Formula	Symmetry	Method	net spin moment [μ_B/atom]
hexagonal tantalum disilicide	-	r2SCAN+rVV10	0.0
hexagonal Pd2Ge	-	PBEsol	0.0
Ta-Co compound Ta2Co	No. 140	r2SCAN	0.0
Sc3ReO (scandium rhenium oxide)	No. 167	r2SCAN	0.0